Computed values

Task: estimate the r²SCAN result for PtSTe (F-43m, no. 216).
Answer: ν (Hill average) 0.287, longitudinal sound speed in the polycrystalline material 3.287 km s⁻¹, shear sound speed (polycrystalline) 1.797 km s⁻¹ and elastic Debye temperature θ_D 203.5 K

Q: What does HSE give for PuSi3 (Pm-3m, no. 221) (remark: not the ground state; doubtful)?
A: The ν (Hill average) is 0.263, the longitudinal sound speed in the polycrystalline material is 4.554 km s⁻¹, the shear sound speed (polycrystalline) is 2.581 km s⁻¹ and the elastic Debye temperature θ_D is 334.6 K.

Task: estimate the rev-vdW-DF2 result for 2H-NbSe2 (P63/mmc).
Answer: ν (Hill average) 0.302

Task: estimate the GGA-PBEsol result for NaBa2O6At (Fm-3m, no. 225).
Answer: ν (Hill average) 0.252, longitudinal sound speed in the polycrystalline material 4.665 km s⁻¹, shear sound speed (polycrystalline) 2.686 km s⁻¹ and elastic Debye temperature θ_D 359.0 K

Q: What does HSE give for Mo3Au (Pm-3n)?
A: The ν (Hill average) is 0.406, the longitudinal sound speed in the polycrystalline material is 5.163 km s⁻¹, the shear sound speed (polycrystalline) is 2.053 km s⁻¹ and the elastic Debye temperature θ_D is 277.0 K.

Q: What does r²SCAN give for TaMo (Fd-3m, no. 227)?
A: The ν (Hill average) is 0.384, the longitudinal sound speed in the polycrystalline material is 4.794 km s⁻¹, the shear sound speed (polycrystalline) is 2.083 km s⁻¹ and the elastic Debye temperature θ_D is 274.3 K.

Q: What does GGA-PBEsol give for Ca2MgSO6 (Fm-3m, no. 225)?
A: The ν (Hill average) is 0.236, the longitudinal sound speed in the polycrystalline material is 8.714 km s⁻¹, the shear sound speed (polycrystalline) is 5.120 km s⁻¹ and the elastic Debye temperature θ_D is 788.6 K.

Task: estimate the AM05+U result for RbKZnSe (F-43m) (on the lattice of RbKZnTe).
Answer: ν (Hill average) 0.304, longitudinal sound speed in the polycrystalline material 2.056 km s⁻¹, shear sound speed (polycrystalline) 1.091 km s⁻¹ and elastic Debye temperature θ_D 108.7 K

Task: estimate the GGA-PBEsol result for KAt (Fm-3m, no. 225).
Answer: ν (Hill average) 0.294, longitudinal sound speed in the polycrystalline material 2.016 km s⁻¹, shear sound speed (polycrystalline) 1.089 km s⁻¹ and elastic Debye temperature θ_D 100.7 K

Task: estimate the WC result for CsCrSe2 (R-3m, no. 166).
Answer: ν (Hill average) 0.256, longitudinal sound speed in the polycrystalline material 3.928 km s⁻¹, shear sound speed (polycrystalline) 2.249 km s⁻¹ and elastic Debye temperature θ_D 253.5 K

Task: estimate the HSE result for Rb3CoH6 (Fm-3m, no. 225).
Answer: ν (Hill average) 0.251, longitudinal sound speed in the polycrystalline material 3.592 km s⁻¹, shear sound speed (polycrystalline) 2.071 km s⁻¹ and elastic Debye temperature θ_D 274.2 K

Q: What does r²SCAN give for NbCo4Al (F-43m, no. 216)?
A: The ν (Hill average) is 0.318, the longitudinal sound speed in the polycrystalline material is 6.702 km s⁻¹, the shear sound speed (polycrystalline) is 3.464 km s⁻¹ and the elastic Debye temperature θ_D is 506.2 K.

Q: What does GGA-PBEsol give for MgIn3 (Pm-3m, no. 221)?
A: The ν (Hill average) is 0.418, the longitudinal sound speed in the polycrystalline material is 2.946 km s⁻¹, the shear sound speed (polycrystalline) is 1.105 km s⁻¹ and the elastic Debye temperature θ_D is 129.5 K.

Task: estimate the GGA-PBEsol result for ZrCo5 (P6/mmm).
Answer: ν (Hill average) 0.327, longitudinal sound speed in the polycrystalline material 6.007 km s⁻¹, shear sound speed (polycrystalline) 3.045 km s⁻¹ and elastic Debye temperature θ_D 438.9 K

Task: estimate the GFN1-xTB (tight binding) result for ZrSi5N8 (F-43m).
Answer: ν (Hill average) 0.300, longitudinal sound speed in the polycrystalline material 9.050 km s⁻¹, shear sound speed (polycrystalline) 4.835 km s⁻¹ and elastic Debye temperature θ_D 755.6 K

Task: estimate the r²SCAN result for Ta4CoRh (F-43m, no. 216) (remark: not the ground state; doubtful).
Answer: ν (Hill average) 0.325, longitudinal sound speed in the polycrystalline material 4.364 km s⁻¹, shear sound speed (polycrystalline) 2.224 km s⁻¹ and elastic Debye temperature θ_D 288.4 K

Task: estimate the vdW-DF3-opt2 result for SiF4 (I-43m).
Answer: ν (Hill average) 0.291

Task: estimate the GGA-PBEsol result for TlInF6 (R-3, no. 148) (remark: doubtful: two programs disagree under PBEsol).
Answer: ν (Hill average) 0.151 and longitudinal sound speed in the polycrystalline material 2.594 km s⁻¹

Task: estimate the r²SCAN result for ZnNi3S4 (P-43m, no. 215).
Answer: ν (Hill average) 0.286, longitudinal sound speed in the polycrystalline material 4.335 km s⁻¹, shear sound speed (polycrystalline) 2.373 km s⁻¹ and elastic Debye temperature θ_D 308.8 K

Task: estimate the r²SCAN result for antifluorite Rb2O (Fm-3m).
Answer: ν (Hill average) 0.333, longitudinal sound speed in the polycrystalline material 3.225 km s⁻¹, shear sound speed (polycrystalline) 1.613 km s⁻¹ and elastic Debye temperature θ_D 182.7 K

Q: What does GGA-PBEsol give for BaYPt4 (F-43m, no. 216)?
A: The ν (Hill average) is 0.333, the longitudinal sound speed in the polycrystalline material is 4.071 km s⁻¹, the shear sound speed (polycrystalline) is 2.039 km s⁻¹ and the elastic Debye temperature θ_D is 253.8 K.

Task: estimate the GGA-PBEsol result for Nb2FeIr (P4/mmm, no. 123).
Answer: ν (Hill average) 0.393, longitudinal sound speed in the polycrystalline material 5.011 km s⁻¹, shear sound speed (polycrystalline) 2.105 km s⁻¹ and elastic Debye temperature θ_D 288.5 K

Task: estimate the GGA-PBEsol result for NbOs3 (Pm-3m).
Answer: ν (Hill average) 0.281, longitudinal sound speed in the polycrystalline material 5.685 km s⁻¹, shear sound speed (polycrystalline) 3.137 km s⁻¹ and elastic Debye temperature θ_D 424.7 K

Q: What does r²SCAN give for VRuCoNi (Pmmm, no. 47) (with the lattice vectors of VRuCoPt) (remark: doubtful)?
A: The ν (Hill average) is 0.240, the longitudinal sound speed in the polycrystalline material is 5.562 km s⁻¹, the shear sound speed (polycrystalline) is 3.255 km s⁻¹ and the elastic Debye temperature θ_D is 458.8 K.